DFT results

PBEsol run on Cu1 Ge1 S1 Te1 (space group R3m) finished: cell volume per atom = 18.9 Å^3/atom
r2SCAN run on PrZn5 (space group P6/mmm) finished: spin polarization around the Fermi energy = 48.32 %, largest single-site spin moment (m_max) = 2.026 Bohr magnetons
PBE+U run on Co3 Cs4 F12 Sr1 (space group P1) finished: formation energy per atom = -2.92 eV/atom
rSCAN run on olivine FePO4 (remark: not the ground state) finished: magnetic moment = 0.83 Bohr magnetons per atom
PW91 run on 2H-Ag finished: near-Fermi-level density of states (DOS, window half-width ≈ 0.2 eV) = 0.281 states/eV per atom
PET-MAD-S 1.6 (machine-learned potential) run on As1 Cd3 Sb1 (space group Cmme), at 3 gigapascals (remark: doubtful: it relaxed to a cell whose proportions differ from the given one's by over 8%) finished: cell volume per atom = 26.1 Å^3/atom
PBE run on Bi1 Mn1 (space group P63/mmc), (11-20) plane strained biaxially by -2.25% finished: cell volume per atom = 23.3 Å^3/atom
WC run on NbO2 (space group I41/amd), +3% biaxial strain in the (001) plane finished: near-Fermi-level density of states (DOS, window half-width ≈ 0.2 eV) = 0.315 states/eV per atom